mercury tungsten selenide (HgWSe2) (space group P-6m2) (carriers: electrons, per-atom: 0.05) was studied in r2SCAN, where its superconducting critical temperature T_c with 0.05 added electrons per atom in r2SCAN equals 2.0 K, its r2SCAN-based critical temperature for superconductivity in anisotropic theory under n-type doping of 0.05 electrons per atom equals 2.7 K, its r2SCAN electron-phonon coupling constant λ at a doping of 0.05 electrons per atom equals 0.56 and its Allen-Dynes logarithmic average frequency ω_ln for n-type doping of 0.05 carriers per atom, calculated with r2SCAN equals 10.5 meV.